First-principles data

gaseous PdCp(NH2), name: amido(cyclopentadienyl)palladium
functional: ωB97M-V//ωB97X-D3(BJ)
C 2p weight in the excess-electron MO of the rearranged anion: 54 %
Pd 4d weight in the excess-electron MO of the rearranged anion: 33 %
N 2p weight in the excess-electron MO of the rearranged anion: 11 %
RMS orbital radius r_rms of the additional electron in the rearranged negative ion: 2.1 angstrom